[r2SCAN+rVV10] NbPSe (space group R-3m) (remark: the magnetic order is undecided): net moment = 0.25 μB per atom
[r²SCAN] cubic ZnFe₃N₄ (space group P4̄3m): net moment = 0.00 μB per atom